DFT results

[r²SCAN+rVV10] a free-standing (110) film of 16 cation layers cut from zinc blende (F-43m) AlN, indexed on a 4.4 × 4.4 × 4.4 Å cell, bare (remark: not checked against measurements): mean bond length of surface nitrogen with 3 cation neighbours = 1.81 Å, mean QTAIM charge of surface N with 3 nearest-neighbour cations = -2.34 e
[r²SCAN+rVV10] a free-standing (100) film of 5 cation layers cut from body-centred tetragonal (P42/mnm) GaN, indexed on a 5.5 × 5.5 × 3.2 Å cell, bare (remark: not checked against measurements): mean bond length of surface nitrogen with 3 cation neighbours = 1.85 Å, mean QTAIM charge of surface N with 3 nearest-neighbour cations = -1.56 e, mean bond length of surface nitrogen with 4 cation neighbours = 1.95 Å, mean QTAIM charge of surface N with 4 nearest-neighbour cations = -1.61 e